Formula	System	Functional	Remark	Result
the gas-phase reaction Nb(OEt)5 + HF → NbF(OEt)4 + EtOH	-	PBE0-D3(BJ)	not checked against measurements	enthalpy of reaction at 298 K -41.4 kJ/mol; entropy of reaction, ΔS_rxn (T = 298 K, P = 1 bar) 44 J/(mol K)
gas-phase reaction TeHMe → Te + CH4	-	ωB97M-V//PBE0-D3(BJ)	not checked against measurements; spin-orbit coupling is treated only roughly	enthalpy of reaction at 298 K 53.3 kJ/mol; free energy change ΔG for the reaction at 298 K, 1 bar 26 kJ/mol; free energy change ΔG for the reaction at 500 K, 1 bar 8 kJ/mol; free energy change ΔG for the reaction at 700 K, 1 bar -9 kJ/mol
gas-phase reaction Cu(Me-amd) → CuH + CH3NC(CH3)NCH2	Me-amd: N,N'-dimethylacetamidinate	ωB97M(2)//PBE0-D3(BJ)	not checked against measurements	enthalpy of reaction at 298 K 169.2 kJ/mol
gas-phase reaction SiBrCl3 → SiCl3 + Br	-	ωB97M(2)//PBE0-D3(BJ)	-	enthalpy of reaction at 298 K 385.8 kJ/mol
gas-phase reaction SnMe3(OMe) → SnHMe3 + HCHO	-	CCSD(T)//PBE0-D3(BJ)	not checked against measurements	enthalpy of reaction at 298 K 115.3 kJ/mol
gas-phase reaction AlH2(NiPr2) → AlH2(NHiPr) + propene	-	PBE0-D3(BJ)	not checked against measurements	enthalpy of reaction at 298 K 68.5 kJ/mol; entropy of reaction, ΔS_rxn (T = 298 K, P = 1 bar) 190 J/(mol K)
the gas-phase reaction Sc(NEtMe)3 + H2O → Sc(NEtMe)2(OH) + HNEtMe	-	CCSD(T)//PBE0-D3(BJ)	not checked against measurements	enthalpy of reaction at 298 K -63.2 kJ/mol
gas-phase reaction Rh(EtCp)(cod) → Rh(EtCp) + cod	cod: 1,5-cyclooctadiene	CCSD(T)//PBE0-D3(BJ)	not checked against measurements	enthalpy of reaction at 298 K 394.4 kJ/mol